Simulation summary

According to DFT (PBEsol), orthorhombic La-123 (-1.5% (001) biaxial strain) (remark: doubtful) has a density of states within about 0.4 eV of the Fermi level of 0.330 states/eV per atom and an energy relative to the unstrained cell of 5.727 meV/atom.

According to DFT (r2SCAN), Nb3W3C2N4 (#8) (+1.5% (001) biaxial strain) has a density of states within about 0.4 eV of the Fermi level of 0.156 states/eV per atom and a mean in-plane stress, positive in tension of 10.32 GPa.

At the DFT (r2SCAN) level, YScCo2Ga10 (#47) shows a density of states within about 0.4 eV of the Fermi level of 0.269 states/eV per atom.

At the GFN1-xTB (tight binding) level, NaMo6Se8 (#148) (+2.4% equibiaxial strain in (0001), other strain components zero) shows a density of states within about 0.4 eV of the Fermi level of 1.016 states/eV per atom, an energy relative to the unstrained cell of 9.093 meV/atom and a mean in-plane stress, positive in tension of 2.420 GPa.

At the DFT-LDA level, Fe9CoPd2 (P4/mmm) (+0.75% biaxial strain in the (001) plane) shows a density of states within about 0.4 eV of the Fermi level of 1.041 states/eV per atom, a spin polarisation near the Fermi level of -31.63 % and a largest spin moment on one atom of 2.712 μB.

According to r2SCAN+rVV10, La2MgIn9 (#164) has a density of states within about 0.4 eV of the Fermi level of 0.459 states/eV per atom.

At the DFT (PBE) level, HfTa3O8 (#47) shows a density of states within about 0.4 eV of the Fermi level of 0.383 states/eV per atom.

According to DFT (PBE), WMoN2 (P3m1) (-1.2% biaxial strain in the (0001) plane) has a density of states within about 0.4 eV of the Fermi level of 0.677 states/eV per atom, an energy relative to the unstrained cell of 4.076 meV/atom and a mean in-plane stress, positive in tension of -4.866 GPa.

According to DFT (PBE), WMo2N3 (#164) has a density of states within about 0.4 eV of the Fermi level of 0.453 states/eV per atom.

According to DFT-LDA, PbSiCSn (#156) (at p = 8 GPa) has a density of states within about 0.4 eV of the Fermi level of 0.333 states/eV per atom.

At the DFT (r2SCAN) level, Hf3Ni2Si3 (Cmcm) (+1.5% biaxial strain in the (001) plane, other dimensions held) shows a density of states within about 0.4 eV of the Fermi level of 0.446 states/eV per atom.

According to r2SCAN+rVV10, Mo3ReS5Se3 (#6) has a density of states within about 0.4 eV of the Fermi level of 0.246 states/eV per atom.